Calculated properties

Compound, Symmetry, System, Theory, Remark, Result
the gas-phase dissociation IMe → C5H7N2 (SMILES [CH2]n1[c-][n+](C)cc1) + H, -, "parent molecule: 1,3-dimethylimidazol-2-ylidene", PBE0-D3(BJ)//ωB97X-D3(BJ), not checked against measurements, bond dissociation energy at 0 K 3.89 eV
bare Cu(111), -, "ordered monolayer of the thiol C7H8S (R-SH → RS* + ½ H2, R = benzyl), 4.55 molecules per nm², 2 per cell", optB88-vdW on rev-vdW-DF2 geometries, not checked against measurements; without the metal adatoms that real thiolates bind, SAM formation energy per molecule vs the unfunctionalized surface and gas-phase precursor (negative if exothermic) -1.71 eV
interstitial O in a non-crystalline In-Ga-Zn mixed oxide (In:Ga:Zn = 2:1:1 by moles of metal), -, "at a site where it rests at charge 0 as a peroxide ion, with O bonded to In at 2.19 Å, In at 2.19 Å, and O bonded to Zn at 1.94 Å, Zn at 2.04 Å", HSE06 (relaxed in HSE06), "a learned potential made the glass; not checked against measurements, and a related check on crystals missed; the RPA puts such levels lower in energy; one site in one model", E_CBM - E(0/−2) 0.96 eV
Ni1 P1 Rh1, No. 189, r2SCAN structure, r2SCAN, -, ballistic conductance per unit area across the (0001) plane 0.409 ×10¹⁵ S/m²; ballistic conductance per unit area across the (10-10) plane 0.414 ×10¹⁵ S/m²; ballistic conductance per unit area across the (11-20) plane 0.416 ×10¹⁵ S/m²; ballistic conductance per unit area across the (10-11) plane 0.411 ×10¹⁵ S/m²
amorphous SiO2 film surface with an areal OH density of 4.1/nm², -, "reaction O-H* + Hf(MeCp)2Me(OMe) → O-Hf(MeCp)2Me* + MeOH (Hf(MeCp)2Me(OMe) = methoxo(methyl)bis(methylcyclopentadienyl)hafnium) at a full inhibitor layer of butylphosphonic acid (bound by BuPO3H2 + OH* → PC4H10O3* + H2O; 3.4 per nm²), 1.45 nm² cell, gas at 10 Pa", transition-state theory on HSE06-D3(BJ)//r²SCAN+rVV10, not checked against measurements; a higher saddle may lie on the way; a spectator ligand has slipped on or left its metal; an unconfirmed saddle; one patch of a glass that a learned potential made; the slab has a lower form; with estimated vibrations, base-10 logarithm of the unimolecular rate constant from the adsorbed state in s⁻¹ at 250 °C -22.3
HfO2/SiO2 on Si(001) (model 2), -, Si atom (bonded to 3 Si at 2.37 to 2.42 Å; 0.0 Å from the defect's centre; 0.3 Å into the Si from the Si/SiO2 interface at the channel's lower face) at a Si dangling bond (backed by three Si) (charge -1; 0.3 Å into the Si from the Si/SiO2 interface at the channel's lower face) in a stack, PBEsol ΔSCF on HSE06 geometries, atoms' shifts narrowly missed their lab check; one small model of the interface; the frozen core made Si's shifts 12% too large in test molecules, "ΔBE(Si 2p) vs. the interior mean of defect-free Si -1.22 eV; silicon 2p chemical shift excluding final-state screening, referred to the average photoemission line inside the Si without the defect -1.15 eV; screening contribution to the Si 2p binding-energy shift with respect to the average inside the silicon without the defect -0.07 eV"
Si, -, "O–In defect pair (O_{i}–In_{Si}), charge +1, Cs symmetry, local vibrational mode: the 2nd highest of 2, mainly a stretch of Si-O", r2SCAN, the structure may be metastable in r2SCAN, harmonic vibrational frequency 607 1/cm; harmonic frequency calculated in the 64-atom host supercell with one k-point 618 1/cm; harmonic vibrational frequency with ¹⁸O substituted for ¹⁶O at the defect O atom 601 1/cm
heavily silicon-doped SnO2 (P42/mnm) with 3.12% tin-site substitution (8.6×10²⁰ cm⁻³), -, "periodic array of neutral dopants, at the undoped r2SCAN lattice, no spin-orbit coupling", TASK on r²SCAN geometries, not checked against measurements, "CB group velocity divided by that of the pristine host, corrected for supercell folding and taken at the level one electron per impurity atom would reach 0.99; Bloch character of the unfolded conduction band at the filling level for one electron per dopant atom 98 %; site-projected CB weight on Si (at the filling level for 1 electron/dopant) 0.6 %; pre-doping CB weight on the replaced atom at EF for 1 e⁻ per dopant 1.7 %"
gas-phase dissociative ionization e⁻ + TaCl2(OEt) → TaCl(OEt) + Cl⁺ + 2 e⁻, -, -, ωB97M-V//ωB97X-D3(BJ), not checked against measurements; spin-contaminated; a ground state's spin is unsure, minimum energy thermochemically required for the reaction at 0 K 17.70 eV
clean (110) surface of tungsten, -, "reaction HfCl4 → HfCl3* + Cl* at a full inhibitor layer of hexafluoroacetylacetone (enol) (bound by Hhfac → C5HO2F6* + ½ H2; 2.0 per nm²), 1.48 nm² cell, gas at 10 Pa", transition-state theory on optB88-vdW//r²SCAN+rVV10, "not checked against measurements; an unconfirmed saddle; the product can fall back, so it assumes a further step that takes 1 s; with estimated vibrations", "common logarithm of the net per-site reaction rate in s⁻¹ at 150 °C, competition from other reactions ignored -0.2; common logarithm of the net per-site reaction rate in s⁻¹ at 250 °C, competition from other reactions ignored -2.8; common logarithm of the net per-site reaction rate in s⁻¹ at 350 °C, competition from other reactions ignored -4.6"
Li-B co-doped wurtzite ZnO with 16.7% Li and 16.7% B on the cation sites, -, "stress-free, one quasi-random Zn32Li8B8O48 cell, single domain", LDA, not checked against measurements, C11 175 GPa; C12 94 GPa; C13 83 GPa; C33 159 GPa; C44 39 GPa
adlayer of atomic N on N-terminated ε-TaN(10-11), -, 1.12 nm² cell, rev-vdW-DF2, the surface itself rearranges; lies above a mixture of thinner and denser layers in rev-vdW-DF2, "φ (coverage 8.0 nm⁻²) 5.49 eV; q_Bader per adsorbate (average, 8.0 nm⁻²) -1.20 e; φ (coverage 8.9 nm⁻²) 5.47 eV; q_Bader per adsorbate (average, 8.9 nm⁻²) -1.18 e"
bare rutile SnO2(110), -, "ligand transfer O* + Hhfac → O-H* + hfac*, which hands hfac to a top Sn atom (originally bonded to 5 O), 1.29 nm² cell", r²SCAN+rVV10, sensitive to the slab's thickness, "O-Sn separation at the saddle point (bond formed in the reaction) 2.36 Å; H-O separation at the saddle point (bond formed in the reaction) 2.19 Å; r(H-O) at the TS, bond broken 0.99 Å; lower bound on the barrier's imaginary frequency along the reaction coordinate at the transition state 212 1/cm"
bare NiAl(110) surface, -, "C atom (bonded to H and 2 C, and to Ni of the surface; one of 4 alike) of intact adsorbed CpH, coverage 1.08 per nm²", PBEsol ΔSCF on r²SCAN+rVV10 geometries, not checked against measurements, "core-level C 1s binding-energy shift (relative to C bonded to H and 2 C in gaseous CpH, 1.35 and 1.49 Å from its heavy neighbours, after adding the adsorbate-free surface's work function) -0.98 eV"
Ni2Si, Pnma, "interstitial Ni, Ni-Ni dumbbell on Ni's site, oriented about ⟨001⟩", r2SCAN, -, point-defect relaxation volume from a 144-site supercell calculation 16.4 Å³; Bader charge of the Ni interstitial -0.93 e
rock-salt TiN, Fm-3m, H on N's site, RPBE, not checked against measurements, "relaxation volume -0.3 Å³; slope of the defect formation energy versus biaxial strain in the (001) plane (tensile positive) 7 meV/%; ∂E_form/∂ε for [100] uniaxial loading with free lateral relaxation, tensile strain positive 3 meV/%"